Simulation summary

formula	space group	functional	result
LiTlS2	I-42d	DFT (r2SCAN)	mean atoms-in-molecules (AIM) charge on Li 0.88 e; mean atoms-in-molecules (AIM) charge on Tl 0.96 e; mean atoms-in-molecules (AIM) charge on S -0.92 e
IrAgZn2	P4/mmm	DFT (r2SCAN)	mean atoms-in-molecules (AIM) charge on Ir -0.78 e; mean atoms-in-molecules (AIM) charge on Ag -0.18 e; mean atoms-in-molecules (AIM) charge on Zn 0.48 e
C8H8BrClO	P21/c, no. 14	r²SCAN+rVV10	mean atoms-in-molecules (AIM) charge on C 0.13 e; mean atoms-in-molecules (AIM) charge on H 0.08 e; mean atoms-in-molecules (AIM) charge on O -1.17 e; mean atoms-in-molecules (AIM) charge on Br -0.18 e; mean atoms-in-molecules (AIM) charge on Cl -0.27 e
Fe2Pd9Ag	P4/mmm, no. 123	DFT (r2SCAN)	mean atoms-in-molecules (AIM) charge on Fe 0.86 e; mean atoms-in-molecules (AIM) charge on Pd -0.21 e; mean atoms-in-molecules (AIM) charge on Ag 0.13 e
Hf3Zr4	P63/m, no. 176	DFT (r2SCAN)	mean atoms-in-molecules (AIM) charge on Hf -0.29 e; mean atoms-in-molecules (AIM) charge on Zr 0.22 e
NaHfO(AsO4)	C2/c, no. 15	DFT (r2SCAN)	mean atoms-in-molecules (AIM) charge on Na 0.90 e; mean atoms-in-molecules (AIM) charge on Hf 2.76 e; mean atoms-in-molecules (AIM) charge on As 2.87 e; mean atoms-in-molecules (AIM) charge on O -1.31 e
Y3CoZn2	Pnma	DFT (r2SCAN)	mean atoms-in-molecules (AIM) charge on Y 1.42 e; mean atoms-in-molecules (AIM) charge on Co -1.57 e; mean atoms-in-molecules (AIM) charge on Zn -1.35 e
AcCuO3	Pm-3m	DFT (r2SCAN)	mean atoms-in-molecules (AIM) charge on Cu 1.39 e; mean atoms-in-molecules (AIM) charge on Ac 2.30 e; mean atoms-in-molecules (AIM) charge on O -1.23 e
Ba6RhPdAu	P-31c	DFT (r2SCAN)	mean atoms-in-molecules (AIM) charge on Ba 0.88 e; mean atoms-in-molecules (AIM) charge on Rh -1.91 e; mean atoms-in-molecules (AIM) charge on Pd -1.63 e; mean atoms-in-molecules (AIM) charge on Au -1.58 e
Sr2PdCuAl4	Amm2, no. 38	DFT (r2SCAN)	mean atoms-in-molecules (AIM) charge on Sr 1.32 e; mean atoms-in-molecules (AIM) charge on Pd -3.03 e; mean atoms-in-molecules (AIM) charge on Cu -2.29 e; mean atoms-in-molecules (AIM) charge on Al 0.67 e
ScMgSn2	P4/mmm	DFT (r2SCAN)	mean atoms-in-molecules (AIM) charge on Sc 1.38 e; mean atoms-in-molecules (AIM) charge on Mg 1.46 e; mean atoms-in-molecules (AIM) charge on Sn -1.42 e
Ba2ZnO3	C2/c, no. 15	DFT (r2SCAN)	mean atoms-in-molecules (AIM) charge on Ba 1.52 e; mean atoms-in-molecules (AIM) charge on Zn 1.13 e; mean atoms-in-molecules (AIM) charge on O -1.39 e